Calculated properties

W₂NaCs₃O₈ (P3̄m1) | HSE06+BSE | exciton binding energy (lowest direct state) 2.491 eV | lowest bright exciton energy 4.411 eV | refractive index at 589 nm including excitonic effects 1.751
Co₅AlTa₂ (C222), under uniaxial strain of +2.4% in the [100] direction | GGA-PBEsol | density of states N(E) averaged over approximately E_F ± 0.2 eV 0.929 states/eV per atom | spin polarization near the Fermi level -27.65 % | largest on-site spin moment 0.828 μ_B | elastic strain energy 5.962 meV atom⁻¹ | axial stress under uniaxial loading (tensile positive) 6.296 GPa
Sc2AuO2 (I4/mmm) | r2SCAN+rVV10 | density of states N(E) averaged over approximately E_F ± 0.2 eV 0.154 states/eV per atom
molybdenum diselenide (P4₂/mnm) | WC | average volume per atom 20.9 Å3/atom
SnY₂MgN₄ (I4̄2m) | PET-OMat-S (machine-learned potential) | elastic modulus C44 46.98 GPa | ν_VRH 0.340 | isotropic aggregate V_P 5.697 km s⁻¹ | transverse elastic wave velocity in the polycrystal 2.805 km s⁻¹ | Θ_D (elastic) 368.4 K
Al₂AuY (Cmcm) | r2SCAN+SOC | average volume per atom 19.2 Å3/atom
ZnAu₃Y₂ (R3̄m) | HSE06 | average volume per atom 20.6 Å3/atom
ordered Mg₀.₅Cd₀.₅Te (P4/mmm) | HSE06 (remark: without LO-TO splitting) | top zone-centre optical mode 137 cm-1